PET-OMAD-S (machine-learned potential) predicts that Hf2ZrZnP (space group Cmc21) has an enthalpy of formation of -0.6 eV atom⁻¹. r²SCAN+rVV10 predicts that RhAs (space group Pnma) (remark: doubtful: it includes the strain energy of another functional's geometry) has an enthalpy of formation of -0.5 eV atom⁻¹. PBEsol+D3 gives alpha-MgCl2 (space group R-3m) an enthalpy of formation of -2.0 eV atom⁻¹. Experimentally, it has a formation enthalpy of -153.28 kcal/mol (chloromagnesite). rev-vdW-DF2 predicts that a sheet of Ag2TcI6 (space group R-3) (1 layer) (remark: doubtful: it includes the strain energy of another functional's geometry) has an enthalpy of formation of -0.3 eV atom⁻¹. r²SCAN predicts that MnPtGe (space group P-6m2, no. 187) has an enthalpy of formation of -0.5 eV atom⁻¹. rMS-RPBEl gives FePd₂Au (space group P4/mmm, no. 123) (remark: doubtful: it includes the strain energy of another functional's geometry) an enthalpy of formation of -0.1 eV atom⁻¹. GGA-PBEsol gives BaInTeO₆ (space group P312, no. 149) an enthalpy of formation of -1.6 eV atom⁻¹. vdW-DF2 predicts that Hf3Zn3N (space group Fd-3m) (remark: doubtful: it includes the strain energy of another functional's geometry) has an enthalpy of formation of -0.6 eV atom⁻¹. r²SCAN gives ordered Ga₀.₈Al₀.₂As₀.₂Sb₀.₈ (space group Cm, no. 8) an enthalpy of formation of -0.3 eV atom⁻¹. SevenNet-0 (machine-learned potential) gives Fe₃RuAl₁₂ (space group Amm2, no. 38) an enthalpy of formation of -0.4 eV atom⁻¹. GGA-PBEsol gives SrPdIn₄ (space group Cmcm, no. 63) an enthalpy of formation of -0.5 eV atom⁻¹. r²SCAN-L predicts that NbSn₂Se₃S₃ (space group Cm, no. 8) (remark: doubtful: it includes the strain energy of another functional's geometry) has an enthalpy of formation of -0.6 eV atom⁻¹. GGA-PBEsol gives ordered FeTe₀.₇₅Se₀.₂₅S (space group Cm, no. 8) an enthalpy of formation of -0.4 eV atom⁻¹. HSE predicts that Ru₃Ga₂Al (space group Cmmm, no. 65) (remark: doubtful: it includes the strain energy of another functional's geometry) has an enthalpy of formation of -0.6 eV atom⁻¹. HSE predicts that Co2Ir3Al5 (space group C2/m) has an enthalpy of formation of -0.9 eV atom⁻¹. r²SCAN gives SrCaNCl (space group R3m, no. 160) an enthalpy of formation of -1.7 eV atom⁻¹.